First-principles data

HSE06 on r2SCAN geometries gives an O atom (bonded to 2 Ga and 1 Zn; 2.86 Å from the defect) at an O vacancy holding one H (charge -1; as H on metal; the missing O was bonded to 2 Ga and 1 Zn; nearest metals Zn at 1.7 Å, Ga at 1.7 Å, Ga at 2.9 Å, Ga at 3.5 Å and In at 3.8 Å) in amorphous InGaZnO4 of low density (4.75 g/cm³) (remark: such values missed their lab check; a learned potential made the glass; metals trap two of the electrons, and in HSE06 such forms are almost never as stable as charge +1) a ¹⁷O quadrupole coupling C_Q (eQV_zz/h) of 4.82 MHz.